Computed values

orthorhombic elemental gallium (#64) ((100) in-plane biaxial strain of -1%) was studied in DFT (PBEsol), where its N(E) within ~0.2 eV of E_F equals 0.231 states/eV per atom and its mean carrier speed at the Fermi energy equals 7.913 10⁵ m/s.

Within PET-OMat-S (machine-learned potential), trigonal In3NPAs (#156) is found to have an incompressibility of 62 GPa.